La3S4 (I-43d): calculated and measured properties

### Density
| source | value | notes |
|---|---|---|
| r2SCAN meta-GGA | 5.39 g/cm³ | calculated |
| DFT (PBE) | 5.41 g/cm³ | calculated |
| DFT (PBEsol) | 5.67 g/cm³ | calculated |
| r²SCAN+rVV10 | 5.46 g/cm³ | calculated |
| expt. | 5.44 g/cm³ | x-ray |